First-principles data

According to MACE-MPA-0 (machine-learned potential), Cr8NiPd (Cmmm) (remark: doubtful: the cell is unstable against strain in DFT) has a GH of 65.83 GPa, an E_Hill of 176.5 GPa, a ν (Hill average) of 0.341, a vL (polycrystal) of 5.846 km s⁻¹, a S-wave velocity of the polycrystalline material of 2.875 km s⁻¹ and an elastic Debye temperature θD of 418.5 K. At the r2SCAN level, Al4N2PAs (I-4) shows a theoretical density of 3.338 g cm⁻³, an average nearest-neighbor distance of 2.051 angstrom, a unit-cell parameter a of 4.993 angstrom, a c lattice constant of 9.652 angstrom and a mean Al–neighbor distance (2 nearest neighbors) of 1.944 angstrom.